Simulation summary

Crystal & Case & Method & Remark & Stable charge from the valence band maximum to the conduction band minimum of GaAs [e] \\
\hline
As dangling bond (backed by two Ga) with added Cl near the interface of Al2O3 on As-terminated GaAs(001) & 0.7 Å inside the GaAs from interface 1, where its top As-terminated (001) surface meets Al2O3 & HSE06 & one site in one model; shallow levels aren't counted; a lower structure may be missing; the passivant doesn't stay bonded at the defect; the defect moves or rebonds away from this site & 0.00 \\